Computed values

[DFT (PBE)] AlTh in Cmcm: calculated band gap = 0.00 eV
[hybrid DFT (HSE06)] PrPO4 in P21/c (remark: 4f levels left out): calculated band gap = 7.44 eV